DFT results

rev-vdW-DF2 predicts that CH* -> C* + H* on Si-terminated Mo₅Si₃(110) (remark: this method missed its lab check) has an activation barrier from the adsorbed reactant of 1.54 eV. r2SCAN predicts that Gd on Zr's site in ZrO2 in P42/nmc has a Bader charge of the Gd atom (defect charge -1) of 2.21 e. LDA gives Ga-substituted wurtzite AlN (8.33% cation-site substitution) (fully relaxed Al₄₄Ga₄N₄₈ supercell, one special quasi-random structure) a static permittivity perpendicular to c (at fixed strain) of 8.18 and a static permittivity along c (at fixed strain) of 9.59. r2SCAN+rVV10 predicts that the etch step (*Si)2SiF2 + HF(g) + HF(g) → (*Si)SiF3 + *SiH + HF(g) (HF breaking the Si-Si back bond, with a second HF as the proton's relay; once the site has reacted with 1 HF) on Si(100)-(2×1), with one H on each dimer atom (1.18 nm² cell) (remark: not checked against measurements) has a co-adsorption energy of both molecules before reaction (negative if bound) of -0.71 eV. PBEsol (partly with r2SCAN force constants) + T-matrix and Boltzmann transport gives C-site S (S_C) in 3C-SiC in F4̄3m, no. 216 (+2 charge state, excluding phonon scattering by free carriers) (remark: the same calculation in r2SCAN missed its lab check on dopants that give free carriers; the defect's scattering is probably a little low; may not be converged in the phonon mesh) a lattice thermal conductivity at 300 K (1e17 defects/cm³) of 482 W/(m K), a lattice thermal conductivity at 300 K (1e18 defects/cm³) of 476 W/(m K), a lattice thermal conductivity at 300 K (1e19 defects/cm³) of 433 W/(m K), a lattice thermal conductivity at 300 K (1e20 defects/cm³) of 294 W/(m K) and a lattice thermal conductivity at 300 K (1e21 defects/cm³) of 150 W/(m K). r2SCAN with HSE06 band edges gives Cl at an interstitial site (Clᵢ) in Ge (Δμi = 0 for all elements, relative to the elemental phases) (remark: an unsure finite-size correction; a lower state may be missing; not checked against measurements) a formation energy with Fermi level in mid gap of 1.90 eV and a most stable charge with Fermi level in mid gap of 1 e. rev-vdW-DF2 gives the elementary step CHCHCHCHCCHC* + O* → CCHCHCHCCHC* + OH* on Rh(111) (remark: not checked against measurements) a reaction energy (each species adsorbed separately) of 0.11 eV. RPBE//rev-vdW-DF2 gives CHNH₂* → NH₂* + CH* on Al-terminated Al₃Ti(110) (remark: not checked against measurements) a reaction energy (each species adsorbed separately) of -1.19 eV. r2SCAN+rVV10 gives AuMe3(PMe3) adsorbed on bare Cu(111) (coverage 0.67 × 10¹⁴ cm⁻², molecular state) (remark: this method missed its lab check) an adsorption energy (negative if bound) of -1.29 eV. r2SCAN gives Al,Si-codoped t-ZrO₂ (P42/nmc) with 12.5% Al and 6.25% Si on the cation sublattice and 3.12% of O sites vacant for charge compensation (fully relaxed Zr₂₆Al₄Si₂O₆₂ supercell, one special quasi-random structure) (remark: not checked against measurements) a mean optical permittivity of 4.71. DLPNO-CCSD(T)/CBS//B3LYP-D4 plus ωB97M-V/SMD solvation with no outer waters gives the binding of C₆H₄O₂²⁻ to [Ga(H₂O)₆]³⁺ in water to give [Ga(C₆H₄O₂)(H₂O)₄]⁺ and 2 H₂O (ligand, in any protonation state: catecholate) (remark: the same calculation in ωB97M-V/SMD missed its lab check; the method's mean absolute error on like measurements is 9.5 log units) a log10 of the binding constant at 25 °C of 45.7. HSE06 on r2SCAN geometries gives GaN (P63mc) with Ge on 2.78% of the N sites (1.2×10²¹ cm⁻³) (periodic array of neutral dopants, at the undoped r2SCAN lattice, no spin-orbit coupling) (remark: not checked against measurements) a magnetic moment per dopant of 1 μB, a magnetic moment on Ge of 0.27 μB and a magnetic moment on Ge's neighbors of 0.16 μB. optB88-vdW//rev-vdW-DF2 gives the surface step SiI₃(ads) → SiI₂(ads) + I(ads) on CsCl-structured RuSi(110) with mixed Ru/Si termination (remark: not checked against measurements) a reaction energy (each species adsorbed separately) of 0.07 eV. LDA gives an anatase TiO₂ supercell of 8 formula units with 2 In and 1 Mo substituting for Ti (lowest-energy config. found, stress = 0, SG P1, ideal anatase axes, a ≤ b, single domain, const. strain, T = 0 K) (remark: the same calculation in r2SCAN+rVV10 missed its lab check; seems to include a switch that may be irreversible; the cell is polar, so this may be a frozen ferroelectric's response) a permittivity between fields of ±1 MV/cm (along a) of 87.4, a polarization induced by 1 MV/cm (along a, in the stiffer sense) of 4.35 μC/cm², an energy density stored at 1 MV/cm (along a, in the stiffer sense) of 1.99 J/cm³, a polarization induced by 1 MV/cm (along a, in the softer sense) of 10.95 μC/cm² and an energy density stored at 1 MV/cm (along a, in the softer sense) of 2.54 J/cm³. r2SCAN with semicore states predicts that an O atom (bonded to 4 In at 2.13 to 2.59 Å) in amorphous In-Ga oxide (In:Ga = 3:1) (defect-free, quenched sample 1) (remark: such values missed their lab check; a learned potential made the glass) has a quadrupole coupling C_Q of ¹⁷O of 3.92 MHz. DLPNO-CCSD(T)/CBS//B3LYP-D4 plus ωB97M-V/SMD solvation gives the aqueous cleavage of the B-N bond of B(OH)2-NHBH2 (a cluster model of boron nitride) by HF2⁻ (3 additional explicit water molecules, 1 M etchant, associative mechanism) (remark: this method missed its lab check) a Gibbs energy of the reactant complex relative to the separated reactants (25 °C) of 16.0 kJ/mol, a Gibbs energy of the first transition state relative to the separated reactants (B-F forms, 25 °C) of 49.4 kJ/mol, a Gibbs energy of the first intermediate relative to the separated reactants (adduct, 25 °C) of 26.5 kJ/mol, a Gibbs energy of the second transition state relative to the separated reactants (H transfer, 25 °C) of 67.4 kJ/mol, a Gibbs energy of the second intermediate relative to the separated reactants (adduct, 25 °C) of 63.0 kJ/mol and a Gibbs energy of the product complex relative to the separated reactants (25 °C) of -33.5 kJ/mol. r2SCAN-D4/SMD//B3LYP-D4 with 12 explicit outer waters predicts that the reaction [CoF(H₂O)₅]²⁺(aq) + F⁻(aq) ⇌ [CoF₂(H₂O)₄]⁺(aq) + H₂O (remark: the same calculation in ωB97M-V/SMD missed its lab check; the method's mean absolute error on like measurements is 1.9 log units) has a log10 of the binding constant at 25 °C of -1.2. PBE0-D3(BJ)//ωB97X-D3(BJ) gives the SiF₃CH₂CH₃···Zn(C₂H₅)F product complex formed by gas-phase ligand exchange between SiF₄ and Zn(C₂H₅)₂ (spin singlet) (remark: not checked against measurements) an enthalpy at 298 K relative to the separated reactants of -18.6 kJ/mol. HSE06 predicts that NbO in Pm3̄m, no. 221 (DFT-r2SCAN optimised crystal structure) has a ballistic conductance per area (across the (001) plane) of 0.577 ×10¹⁵ S/m², a ballistic conductance per area (across the (110) plane) of 0.563 ×10¹⁵ S/m² and a ballistic conductance per area (across the (111) plane) of 0.541 ×10¹⁵ S/m². HSE06 on r2SCAN+rVV10 geometries predicts that a free-standing (001)-oriented anatase TiO₂ film (I41/amd, 5 cation layers thick) (clean slab) (remark: not checked against measurements; the k-mesh can miss a band edge) has an electron affinity (from the bulk band edge, mean of both faces) of 4.25 eV. ωB97M-V//ωB97X-D3(BJ) gives the gas-phase dissociation GaF3(CO)⁻ → GaF3⁻ + CO (remark: not checked against measurements) a dissociation energy at 0 K of 0.34 eV. r2SCAN+rVV10 gives Hf(NEtMe)4 adsorbed on bare Co(0001) (coverage 0.68 × 10¹⁴ cm⁻², molecular state) a shortest bond from adsorbate Hf to surface Co of 3.03 Å, a shortest bond from adsorbate N to surface Co of 2.14 Å, a largest change in Hf-N bond length on adsorption of 0.102 Å, a largest change in C-N bond length on adsorption of 0.026 Å and a largest change in C-H bond length on adsorption of 0.016 Å. r2SCAN with a full core hole predicts that an O atom (neighbours Ga at 1.91 Å (which has 5 O), Ga at 1.94 Å (5 O), Ga at 1.96 Å (5 O)) in a-Ga₂O₃ (pristine, quenched model 4, 1 eV broadening, energies calibrated against the measured ZnO peak) (remark: such values missed their lab check; a learned potential made the glass) has an onset of the O K-edge absorption (where the cross-section reaches 0.25 Mb) of 532.38 eV, a centroid of the O K-edge absorption (over 528 to 548 eV) of 539.00 eV, a peak energy of the O K-edge absorption (1st of 3 peaks) of 534.2 eV, a peak energy of the O K-edge absorption (2nd of 3 peaks) of 539.6 eV and a peak energy of the O K-edge absorption (3rd of 3 peaks) of 542.6 eV. r2SCAN+rVV10 gives Sc-substituted wurtzite AlN (27.1% cation-site substitution) ((0001) film, -1% biaxial strain, one Al₃₅Sc₁₃N₄₈ SQS) a density of 3.402 g/cm³, an effective polar phonon frequency (perpendicular to c) of 634 cm-1 and an effective polar phonon frequency (along c) of 537 cm-1.